Calculated properties

Task: estimate the r²SCAN+rVV10 result for the (101) surface of Mg3HgS4 (space group I-42m).
Answer: surface energy γ 0.82 J m-2

Task: estimate the r²SCAN+rVV10 result for the (100) surface of Nd3NSe3 (space group Pnma).
Answer: surface energy γ 0.52 J m-2